Computed values

PBEsol gives the (110) surface of NiAgAl2 [P4/mmm] (6.1 Å film) (remark: doubtful) a density of states within about 0.2 eV of the Fermi level of 0.261 states/eV per atom.
rev-vdW-DF2 gives BaPtIn₃ (100) [I4mm] (9.5 Å thick film) a density of states within about 0.2 eV of the Fermi level of 0.562 states/eV per atom.
r2SCAN+rVV10 predicts that La₃Au₂As₄ (110) [C2/m] (7.9 Å thick film) has a density of states within about 0.2 eV of the Fermi level of 0.365 states/eV per atom.
PBEsol predicts that a (101) thin film of Nb₅Al₃ (about 11 Å thick, with zirconium in place of the outermost niobium) has a density of states within about 0.2 eV of the Fermi level of 0.900 states/eV per atom.
r2SCAN gives Pt₃Pd (0001) [P6₃/mmc] (4.6 Å thick film) a density of states within about 0.2 eV of the Fermi level of 1.760 states/eV per atom.
BEEF-vdW gives La₅InSe₄ (100) [I4/m] (9.7 Å thick film) a density of states within about 0.2 eV of the Fermi level of 0.699 states/eV per atom.
HSE06 predicts that Ti₂PtNiAl₂ [P6̄m2] has a density of states within about 0.2 eV of the Fermi level of 0.529 states/eV per atom.
LDA predicts that L21 MnCo₂Al has a density of states within about 0.2 eV of the Fermi level of 0.536 states/eV per atom, a mean Fermi velocity of 1.460 10⁵ m/s, a spin polarisation near the Fermi level of 90.51 % and a largest spin moment on one atom of 2.501 μB.
r2SCAN gives ZrTa₂WC₄ (112̄0) [R3m] (4.7 Å thick film) a density of states within about 0.2 eV of the Fermi level of 0.463 states/eV per atom.
MS-PBEl gives Mo2CoB2 [Immm] a density of states within about 0.2 eV of the Fermi level of 0.530 states/eV per atom.
HSE12s predicts that Y₂IrNi (010) [Amm2] (5.8 Å thick film) has a density of states within about 0.2 eV of the Fermi level of 0.686 states/eV per atom.
BLYP gives MgPd₂Ag₆ (001) [C2/m] (18.0 Å thick film) (remark: doubtful) a density of states within about 0.2 eV of the Fermi level of 0.249 states/eV per atom.
LDA predicts that Zr₅C₂N₃ (110) [I4/mmm] (9.2 Å thick film) has a density of states within about 0.2 eV of the Fermi level of 0.218 states/eV per atom.
r2SCAN gives ZrNb₂MoN₄ (112̄0) [P3m1] (4.5 Å thick film) a density of states within about 0.2 eV of the Fermi level of 0.600 states/eV per atom.
MS-PBEl predicts that MgZnGa (112̄0) [P6̄m2] (13.0 Å thick film) has a density of states within about 0.2 eV of the Fermi level of 0.388 states/eV per atom.
r2SCAN+SOC gives RhPt₃ (111) [Pm3̄m] (9.0 Å thick film) (remark: doubtful) a density of states within about 0.2 eV of the Fermi level of 1.716 states/eV per atom.
HSE06 gives La3Bi2S [P-3m1] a density of states within about 0.2 eV of the Fermi level of 0.314 states/eV per atom.
r2SCAN predicts that CoPt₃ (100) [I4/mmm] (3.8 Å thick film) (remark: doubtful) has a density of states within about 0.2 eV of the Fermi level of 0.742 states/eV per atom and a spin polarisation near the Fermi level of -18.56 %.
PBEsol gives ordered TaW₀.₂Mo₀.₈ [P4/mmm] a density of states within about 0.2 eV of the Fermi level of 0.670 states/eV per atom, a shear modulus (Hill average) of 86.99 GPa, a Young's modulus (Hill average) of 233.9 GPa, an elastic constant C11 of 400.1 GPa, an elastic constant C12 of 175.4 GPa and an elastic constant C13 of 173.2 GPa.
r2SCAN+SOC gives Pd₂Au₆Al (100) [C2/m] (7.0 Å thick film) a density of states within about 0.2 eV of the Fermi level of 0.324 states/eV per atom.
PBEsol predicts that the (010) face of titanium monosilicide (TiSi) [Cmcm] (9.3 Å thick film) has a density of states within about 0.2 eV of the Fermi level of 0.903 states/eV per atom.
r2SCAN predicts that PdAuSnSb [P3m1] has a density of states within about 0.2 eV of the Fermi level of 0.371 states/eV per atom and a mean Fermi velocity of 9.118 10⁵ m/s.
PBEsol predicts that Ba₂Sr₆Ca (110) [C2/m] (10.8 Å thick film) has a density of states within about 0.2 eV of the Fermi level of 1.558 states/eV per atom.
HSE06 predicts that the (100) surface of MnPdP [P4/nmm] (9.1 Å film) has a density of states within about 0.2 eV of the Fermi level of 0.189 states/eV per atom, a spin polarisation near the Fermi level of 20.69 % and a largest spin moment on one atom of 4.055 μB.
HSE12s gives the (100) face of zirconium disilicide (ZrSi₂) [Cmcm] (7.3 Å thick film) a density of states within about 0.2 eV of the Fermi level of 0.604 states/eV per atom.
r2SCAN predicts that Rh₂Ga₂Ge (101̄0) [P3̄m1] (10.7 Å thick film) has a density of states within about 0.2 eV of the Fermi level of 0.495 states/eV per atom.
r2SCAN gives CoCuSn₂ (101̄0) [P3̄m1] (3.4 Å thick film) a density of states within about 0.2 eV of the Fermi level of 0.548 states/eV per atom, a spin polarisation near the Fermi level of 12.49 % and a largest spin moment on one atom of 1.886 μB.
HSE06 gives CoNi₅ (101) [P4/mmm] (9.5 Å thick film) (remark: doubtful: the cells may be in different spin or electronic states, so their differences needn't come from the stated change) a density of states within about 0.2 eV of the Fermi level of 0.269 states/eV per atom, a spin polarisation near the Fermi level of -16.16 % and a largest spin moment on one atom of 2.199 μB.
PBEsol gives a (001) thin film of Ir₂Rh (around 11 Å in thickness) a density of states within about 0.2 eV of the Fermi level of 1.118 states/eV per atom.
PBEsol predicts that a (010) thin film of ordered CaGa₁.₅Al₀.₅ (slab thickness of about 9 Å, indexed in the ordered cell, Al atoms nearest the surface replaced with Zn) has a density of states within about 0.2 eV of the Fermi level of 0.561 states/eV per atom.
r2SCAN gives PdAu₈Zn₆ (0001) [R3̄] (10.6 Å thick film) (remark: doubtful) a density of states within about 0.2 eV of the Fermi level of 0.253 states/eV per atom.
PBEsol gives the (101) surface of CuSn4 [P4/nbm] (6.4 Å film) a density of states within about 0.2 eV of the Fermi level of 0.431 states/eV per atom.